crystal; system; theory; remark; direct multiphonon electron capture cross-section at 300 K, charge state 0 [cm²]
Ge; (N_Ge–Al_Ge) defect complex, overall spin moment 0 μB when the defect charge is 0, 1 μB when it is -1; DD-r2SCAN + one-dimensional multiphonon theory with HSE06 coupling; "one charge is never the lowest (negative U); from an extrapolated curve; near or past the s-wave limit, so it only shows fast capture; such values missed their lab check badly, and real capture can be far faster"; 2.2e-13